DFT results

PBEsol+SOC gives Ti4Si3Ge (P2/m) (-1% biaxial strain in the (100) plane) an electronic DOS in a window of about ±0.2 eV centered on the Fermi energy of 0.556 states/eV per atom.

vdW-DF predicts that CSi<sub>7</sub> (#160) has an electronic DOS in a window of about ±0.2 eV centered on the Fermi energy of 0.036 states/eV per atom.

GGA-PBEsol predicts that B2 AlRu has an electronic DOS in a window of about ±0.2 eV centered on the Fermi energy of 0.778 states/eV per atom, a mean magnitude of the group velocity on the Fermi surface of 5.671 10⁵ m/s, an intraband plasma frequency ω<sub>p</sub> (isotropic average) of 7.867 eV and a ρ × λ (directional average) of 5.535 10⁻¹⁶ Ω m².

GGA-PBEsol gives intermetallic Pt<sub>3</sub>Cu<sub>2</sub>Hg<sub>3</sub> (#99) (biaxially strained by +1% in the (001) plane, cell otherwise fixed) an electronic DOS in a window of about ±0.2 eV centered on the Fermi energy of 0.360 states/eV per atom, an energy relative to the unstrained structure of 2.561 meV/atom and an average in-plane normal stress (+ tensile, − compressive) of 2.769 GPa.

GGA-PBE predicts that AlHfCaSrO<sub>6</sub> (#216) has an electronic DOS in a window of about ±0.2 eV centered on the Fermi energy of 0.450 states/eV per atom.

GGA-PBEsol gives a free-standing 2D crystal of NbSSe an electronic DOS in a window of about ±0.2 eV centered on the Fermi energy of 0.889 states/eV per atom and an average two-dimensional elastic modulus E<sub>2D</sub> of 90.42 N/m.

RPBE predicts that intermetallic IrAl<sub>2</sub> (#123) (uniaxial strain ∥ [110]: +0.5%) has an electronic DOS in a window of about ±0.2 eV centered on the Fermi energy of 0.315 states/eV per atom, a mean magnitude of the group velocity on the Fermi surface of 8.590 10⁵ m/s, an energy relative to the unstrained structure of 0.140 meV/atom and a uniaxial stress (+ tensile, − compressive) of 0.473 GPa.

GGA-PBE predicts that SnPbPCl (#160) has an electronic DOS in a window of about ±0.2 eV centered on the Fermi energy of 0.066 states/eV per atom.

WC gives δ-HfN ((001)-plane biaxial strain: +1.2%) an electronic DOS in a window of about ±0.2 eV centered on the Fermi energy of 0.303 states/eV per atom and a mean magnitude of the group velocity on the Fermi surface of 10.86 10⁵ m/s.

GGA-PBE predicts that beta-LiAl (Fd-3m) has an electronic DOS in a window of about ±0.2 eV centered on the Fermi energy of 0.179 states/eV per atom and a mean magnitude of the group velocity on the Fermi surface of 5.535 10⁵ m/s.

GFN1-xTB (tight binding) gives SiC (P-6m2) an electronic DOS in a window of about ±0.2 eV centered on the Fermi energy of 0.404 states/eV per atom, a mean magnitude of the group velocity on the Fermi surface of 5.701 10⁵ m/s and a relative energy vs. the P3m1 polymorph of 1355 meV/atom.

PW91 predicts that Cu2Al3 (Immm) (+1.6% uniaxial strain along [100]) has an electronic DOS in a window of about ±0.2 eV centered on the Fermi energy of 0.347 states/eV per atom.

GGA-PBEsol predicts that molybdenum iron boride (MoFe<sub>2</sub>B<sub>4</sub>) (#71) has an electronic DOS in a window of about ±0.2 eV centered on the Fermi energy of 0.530 states/eV per atom, a spin polarisation in the vicinity of the Fermi level of -61.65 % and a maximum local spin moment of 0.709 Bohr magnetons.

GGA-PBE predicts that zirconium nickel hydride (ZrNiH<sub>2</sub>) (#65) has an electronic DOS in a window of about ±0.2 eV centered on the Fermi energy of 0.450 states/eV per atom.

PBE+D3(BJ) predicts that trigonal ReVS2Se2 (#156) (cell parameters taken from TaReS2Se2) (remark: doubtful: the cells may be in different spin or electronic states, so their differences needn't come from the stated change) has an electronic DOS in a window of about ±0.2 eV centered on the Fermi energy of 0.722 states/eV per atom.

PBE+D3 predicts that intermetallic InSn (#194) (biaxially strained by +1% in the (11-20) plane, cell otherwise fixed) (remark: doubtful) has an electronic DOS in a window of about ±0.2 eV centered on the Fermi energy of 0.557 states/eV per atom and a mean magnitude of the group velocity on the Fermi surface of 10.71 10⁵ m/s.

GGA-PBEsol gives intermetallic Co<sub>5</sub>Pd (#155) (under uniaxial strain of -3% in the [1-100] direction, other dimensions fixed) an electronic DOS in a window of about ±0.2 eV centered on the Fermi energy of 0.869 states/eV per atom, a spin polarisation in the vicinity of the Fermi level of -66.54 %, a maximum local spin moment of 1.675 Bohr magnetons and a uniaxial stress (+ tensile, − compressive) of -12.87 GPa.

GGA-PBEsol predicts that MnP-type MoAs has an electronic DOS in a window of about ±0.2 eV centered on the Fermi energy of 0.626 states/eV per atom.

DFT-LDA predicts that ReWS<sub>2</sub>Te<sub>2</sub> (#187) has an electronic DOS in a window of about ±0.2 eV centered on the Fermi energy of 0.329 states/eV per atom.

GGA-PBEsol predicts that CoZnTe2 (P-3m1) has an electronic DOS in a window of about ±0.2 eV centered on the Fermi energy of 0.694 states/eV per atom and a mean magnitude of the group velocity on the Fermi surface of 4.396 10⁵ m/s.

GGA-PBEsol predicts that zirconium titanium nitride (Zr<sub>4</sub>TiN<sub>5</sub>) (#12) ((001)-plane biaxial strain: +1.5%) has an electronic DOS in a window of about ±0.2 eV centered on the Fermi energy of 0.386 states/eV per atom.

optB88-vdW gives Zr3V3C4 (P3m1) (remark: doubtful) an electronic DOS in a window of about ±0.2 eV centered on the Fermi energy of 0.471 states/eV per atom.

r²SCAN+rVV10 predicts that TaPF (#156) (uniaxial strain ∥ [1-100]: +2%) has an electronic DOS in a window of about ±0.2 eV centered on the Fermi energy of 0.636 states/eV per atom and a mean magnitude of the group velocity on the Fermi surface of 3.816 10⁵ m/s.

revPBE gives AlInNSb (#25) an electronic DOS in a window of about ±0.2 eV centered on the Fermi energy of 0.300 states/eV per atom.

GGA-PBE predicts that Y<sub>2</sub>SmO<sub>4</sub>Cl (#123) (3 GPa) has an electronic DOS in a window of about ±0.2 eV centered on the Fermi energy of 0.591 states/eV per atom, a spin polarisation in the vicinity of the Fermi level of 99.90 % and a maximum local spin moment of 4.963 Bohr magnetons.

RPBE predicts that zirconium hafnium silicide (ZrHfSi<sub>2</sub>) (#11) (lattice parameters set to ZrTiSi<sub>2</sub> values) has an electronic DOS in a window of about ±0.2 eV centered on the Fermi energy of 0.235 states/eV per atom.

GGA-PBEsol predicts that strontium titanium ruthenium oxide (Sr<sub>2</sub>TiRuO<sub>6</sub>) (#123) (6 GPa) has an electronic DOS in a window of about ±0.2 eV centered on the Fermi energy of 0.353 states/eV per atom.

GGA-PBEsol gives hafnium molybdenum nitride (HfMoN<sub>2</sub>) (#187) ((11-20)-plane biaxial strain: +1%) an electronic DOS in a window of about ±0.2 eV centered on the Fermi energy of 0.610 states/eV per atom, an energy relative to the unstrained structure of 3.179 meV/atom and an average in-plane normal stress (+ tensile, − compressive) of 5.085 GPa.

GGA-PBE predicts that La2MnAlO6 (P4/mmm) (at 16 GPa) has an electronic DOS in a window of about ±0.2 eV centered on the Fermi energy of 0.271 states/eV per atom and a maximum local spin moment of 1.955 Bohr magnetons.

r²SCAN predicts that W<sub>2</sub>TaCN<sub>2</sub> (#38) has an electronic DOS in a window of about ±0.2 eV centered on the Fermi energy of 0.340 states/eV per atom.

WC gives intermetallic FePt<sub>2</sub>Ni (#10) an electronic DOS in a window of about ±0.2 eV centered on the Fermi energy of 0.938 states/eV per atom, a mean magnitude of the group velocity on the Fermi surface of 3.486 10⁵ m/s, a spin polarisation in the vicinity of the Fermi level of -59.13 % and a maximum local spin moment of 2.986 Bohr magnetons.

GGA-PBE predicts that IrCu2 (I4/mmm) (-0.5% biaxial strain in the (110) plane) has an electronic DOS in a window of about ±0.2 eV centered on the Fermi energy of 0.895 states/eV per atom and a mean magnitude of the group velocity on the Fermi surface of 3.751 10⁵ m/s.